Crystal, Space group, Theory, Result
Zr4Pt, I4/m, r2SCAN meta-GGA, field gradient Vzz (Pt) 12.8 ×10²¹ V/m²; field gradient's asymmetry (Pt) 0.00
Sr2PtAu3In4, P-4m2, r2SCAN meta-GGA, field gradient Vzz (Pt) 9.62 ×10²¹ V/m²; field gradient's asymmetry (Pt) 0.00
NbPdAuZn, P4mm, r2SCAN meta-GGA, field gradient Vzz (Au) -1.34 ×10²¹ V/m²; field gradient's asymmetry (Au) 0.00; quadrupole coupling size (Au) 17.8 MHz; highest NQR line (Au) 8.89 MHz
V2Fe2Au, P4/mbm, r2SCAN meta-GGA, field gradient Vzz (Au) 16.8 ×10²¹ V/m²; field gradient's asymmetry (Au) 0.00; quadrupole coupling size (Au) 222 MHz; highest NQR line (Au) 111 MHz
Ac4AuS7, C2/m, r2SCAN+rVV10, field gradient Vzz (Au) 31.7 ×10²¹ V/m²; field gradient's asymmetry (Au) 0.88; quadrupole coupling size (Au) 419 MHz; highest NQR line (Au) 235 MHz
MoPd8Pt2, P-1, r2SCAN meta-GGA, field gradient Vzz (Pt) 11.6 ×10²¹ V/m²; field gradient's asymmetry (Pt) 0.09
SrIrIn3, P21/m, r2SCAN meta-GGA, field gradient Vzz (Ir) 6.24 ×10²¹ V/m²; field gradient's asymmetry (Ir) 0.13
NbNi2Ir, P4/mmm, r2SCAN meta-GGA, field gradient Vzz (Ir) -10.9 ×10²¹ V/m²; field gradient's asymmetry (Ir) 0.00; quadrupole coupling size (Ir) 214 MHz; highest NQR line (Ir) 107 MHz
Hg3SiO2F6, P-3m1, r2SCAN+rVV10, field gradient Vzz (Hg) -51.5 ×10²¹ V/m²; field gradient's asymmetry (Hg) 0.25; quadrupole coupling size (Hg) 482 MHz; highest NQR line (Hg) 243 MHz
Mn2AuC, P63/mmc, r2SCAN meta-GGA, field gradient Vzz (Au) -16.2 ×10²¹ V/m²; field gradient's asymmetry (Au) 0.00
LaY2Pt2, P4/mbm, r2SCAN meta-GGA, field gradient Vzz (Pt) -19.3 ×10²¹ V/m²; field gradient's asymmetry (Pt) 0.88
La2Ru4IrB4, Fmmm, r2SCAN meta-GGA, field gradient Vzz (Ir) 21.0 ×10²¹ V/m²; field gradient's asymmetry (Ir) 0.94